Simulation summary

compound, space group, theory, formation energy [eV/atom]
potassium chromite, P6_3/mmc, r2SCAN+U, -2.14
C2H5K2NO5S2, P2_1/c, r2SCAN+rVV10, -1.07
Tl3ScPu2S6, C2/m, r2SCAN+rVV10, -1.54
Sr3Mn2IrO9, P-3m1, r2SCAN+U, -2.32